DFT results

Task: estimate the PBEsol ΔSCF on r2SCAN+rVV10 geometries result for a C atom (in C7H6O; bonded to H and 2 C; one of 5 alike) of reacted benzaldehyde (turned into C8H9O (with CH3 from the slab, on Si)) on silylated SiO2 (α-cristobalite, (101) face) with 2.4 –OSi(CH₃)₃ and 2.4 residual OH per nm² (surface coverage 0.61 nm⁻²) (remark: not checked against measurements; one of several forms of this termination; other products may be lower).
Answer: core-level C 1s binding-energy shift (relative to C bonded to H and 2 C in gaseous benzaldehyde, a mean over 5 such atoms) -1.67 eV

Task: estimate the r2SCAN ΔSCF result for a C_Si-Sc_Si pair in 4H-silicon carbide (4H polytype, charge -1, on the Si site with 4 C at 1.88 to 1.89 Å, atom: C with 4 C at 1.60 to 1.71 Å, part of the defect) (remark: such values missed their lab check).
Answer: C 1s core-level shift with respect to the site-averaged pristine bulk value 2.95 eV, initial-state C 1s binding-energy shift with respect to the C site average in the pristine crystal 3.12 eV and ΔE_B(C 1s) due to final-state effects (vs. site-averaged C in the pristine host) -0.17 eV

Task: estimate the PBEsol ΔSCF on r2SCAN+rVV10 geometries result for a C atom (in C3H9Si; bonded to 3 H and Si; one of 3 alike) of the adsorbed product of the step O-H* + SiMe3(NMe2) → O-SiMe3* + HNMe2 on hydroxylated α-Al2O3(0001), with 5.1 terminal OH and 5.1 bridging OH per nm² (coverage 0.73 per nm²) (remark: not checked against measurements; the product may have lower forms).
Answer: XPS chemical shift of C 1s with respect to C bonded to 3 H and one Si in gaseous (dimethylamino)trimethylsilane -0.47 eV

Q: What does RPBE ΔSCF on r2SCAN+rVV10 geometries give for a C atom (in C8H20N2Si; bonded to 2 H, N and C; C-N 1.49 Å, C-C 1.52 Å) of reacted SiH2(NEt2)2 (split into C8H21N2Si (on Mo) and H (on Mo)) on adsorbate-free Mo(110) (surface coverage 0.65 nm⁻²) (remark: not checked against measurements; other products may be lower)?
A: The core-level C 1s binding-energy shift (relative to C bonded to 2 H, N and C in gaseous SiH2(NEt2)2, after adding the adsorbate-free surface's work function) is -0.76 eV.

Q: What does PBEsol ΔSCF on r2SCAN+rVV10 geometries give for a C atom (in C9H15Pt; bonded to H, 2 C and Pt, and to Ir of the surface; one of 2 alike) of the adsorbed product of the step Pt(MeCp)Me3 → C9H15Pt* + H* (Pt(MeCp)Me3 dissociates at a C-H bond of the ring's methyl) on adsorbate-free Ir(111) (surface coverage 0.98 nm⁻²) (remark: not checked against measurements; the product may have lower forms)?
A: The core-level C 1s binding-energy shift (relative to C bonded to H, 2 C and Pt in gaseous Pt(MeCp)Me3, C-C 1.43 Å, C-Pt 2.33 Å, after adding the adsorbate-free surface's work function) is 0.26 eV.

Q: What does PBEsol ΔSCF on r2SCAN+rVV10 geometries give for a C atom (in CO; bonded to O, and to 3 Rh of the surface) of the adsorbed product of the step Ni(CO)4 → Ni(CO)3* + CO* on adsorbate-free Rh(111) (surface coverage 1.01 nm⁻²) (remark: not checked against measurements; the product may have lower forms)?
A: The C 1s BE shift (adsorbate-free surface WF added, ref. C bound to O and Ni in Ni(CO)4 gas) is -3.31 eV.

Q: What does PBEsol ΔSCF on r2SCAN+rVV10 geometries give for a C atom (bonded to H and 2 C; one of 2 alike) of intact adsorbed pyridine on clean Si(111) 2×2, adatom/rest-atom reconstructed (surface coverage 0.65 nm⁻²) (remark: not checked against measurements; the real surface's full reconstruction is left out)?
A: The core-level C 1s binding-energy shift (relative to C bonded to H and 2 C in gaseous pyridine, the lower in binding energy of 2 such) is -1.87 eV.

Q: What does HSE06 ΔSCF on r2SCAN+rVV10 geometries give for a C atom (bonded to 3 H and Pt; one of 2 alike) of intact adsorbed Pt(MeCp)Me3 on clean m-HfO2(-111) (surface coverage 0.76 nm⁻²) (remark: not checked against measurements)?
A: The core-level C 1s binding-energy shift (relative to C bonded to 3 H and Pt in gaseous Pt(MeCp)Me3) is 0.05 eV.

Task: estimate the PBEsol ΔSCF on r2SCAN+rVV10 geometries result for a C atom (in CH3; bonded to 3 H, and to Ge of the surface; one of 2 alike) of the adsorbed product of the step AlMe2* → AlMe* + Me* (earlier: AlMe3 monomer dissociates at its bond to Me) on bare Ge(100), with buckled dimers (p(2×2)) (coverage 0.78 per nm²) (remark: not checked against measurements; the product may have lower forms).
Answer: C 1s core-level shift with respect to C bound to 3 H and Al in gaseous TMA -0.94 eV

Q: What does r2SCAN ΔSCF on HSE06 geometries give for a C atom (bonded to 3 Si at 1.77 to 1.78 Å; 2.1 Å from the defect's centre; 5.9 Å into the 4H-SiC from the interface at the C face (000-1) of 4H-SiC) at a Si vacancy (charge -3; spin moment 1 μB; 3.8 Å into the 4H-SiC from the interface at the C face (000-1) of 4H-SiC) in a stack of SiO2/4H-SiC stack with (0001) and (000-1) interfaces (remark: atoms' shifts narrowly missed their lab check; one small model of the interface; the mean of any spin-split line)?
A: The C 1s binding energy minus its average over interior sites of the 4H-SiC without the defect is -3.08 eV.

Q: What does PBEsol ΔSCF on r2SCAN+rVV10 geometries give for a C atom (in C4H12N2Ti; bonded to 3 H and N; one of 4 alike) of the adsorbed product of the step Ti(NMe2)3* → Ti(NMe2)2* + NMe2* (earlier: Ti(NMe2)4 dissociates at its bond to NMe2) on adsorbate-free Ru(0001) (surface coverage 0.99 nm⁻²) (remark: not checked against measurements; the product may have lower forms)?
A: The core-level C 1s binding-energy shift (relative to C bonded to 3 H and N in gaseous Ti(NMe2)4, a mean over 8 such atoms, after adding the adsorbate-free surface's work function) is -0.34 eV.

Task: estimate the r2SCAN ΔSCF on r2SCAN+rVV10 geometries result for a C atom (in C4H10Ga; bonded to 2 H, C and Ga; C-C 1.53 Å, C-Ga 1.98 Å) of reacted GaEt3 (split into C4H10Ga (on O) and C2H5 (on Ga)) on clean (010) surface of β-Ga2O3 (surface coverage 0.73 nm⁻²) (remark: not checked against measurements; the surface is metastable, as it has a lower form; other products may be lower).
Answer: core-level binding-energy shift of C 1s with respect to C bonded to 2 H, C and Ga in GaEt3 vapor 0.70 eV, ΔE_i for C 1s relative to C bonded to 2 H, C and Ga in gaseous GaEt3 2.00 eV and final-state (screening) part of the C 1s shift (relative to C bonded to 2 H, C and Ga in gaseous GaEt3) -1.30 eV